CsCl-type IrAl, neutral iridium vacancy defect (Vac$_{\mathrm{Ir}}$), 32-atom cell, Ir-rich by DFT (r2SCAN) => ΔE$_f$ 1.3 eV
rutile rhodium dioxide(110), 12.7 Å film by optB88-vdW => surface energy σ 1.6 J/m2
wurtzite silicon carbide(11$\bar{2}$0), 4.6 Å film, hydrogen-capped by DFT-LDA => calculated direct band gap 3.519 eV [measured: bulk SiC (3C, F-43m): smallest direct gap 6.0 eV (298 K)]
BaTa2O6 (space group Pbam), (100) surface, 9.1 Å film by DFT (PBE) => ionisation energy 5.8 eV
ordered MgS$_{0.6}$Se$_{0.4}$(11$\bar{2}$0) (space group R3m, no. 160), 4.1 Å film by DFT (PBE) => E$_{vac}$ − E$_{CBM}$ 3.3 eV
ordered In$_{0.6}$Ga$_{0.4}$P$_{0.6}$As$_{0.4}$(010) (space group Cm, no. 8), 8.3 Å film by HSE06@PBE => calculated direct band gap 1.776 eV
IrInBi (space group F-43m), (110) surface, 11.4 Å film by DFT (r2SCAN) => WF 4.4 eV
Sc2AlN3 (space group C2/m), (100) surface, 4.6 Å film by DFT-LDA => WF 3.5 eV
SnTiO$_4$(100) (space group Pmn2$_1$, no. 31), 6.2 Å film by DFT (PBEsol) => surface energy σ 1.4 J/m2
ordered Mg$_{0.4}$Cd$_{0.4}$Zn$_{0.2}$S$_{0.6}$Se$_{0.4}$ (space group P1, no. 1) by TASK => harmonic average of the effective mass of holes over crystal directions 0.791 m₀
WN$_2$ (tungsten dinitride) (space group P6$_3$/mmc, no. 194), (11$\bar{2}$0) surface, 8.7 Å film by DFT (PBEsol) => surface energy σ 3.7 J/m2
ZrTaNbMo3C6 (space group Pm) by MACE-MPA-0 (machine-learned potential) (remark: doubtful: the cell and its end members may not have kept one structure) => energy of mixing ΔE$_{mix}$ (reference states: ZrTa$_2$Mo$_3$C$_6$ and ZrNb$_2$Mo$_3$C$_6$, both in space group P2/m) -0.962 meV per atom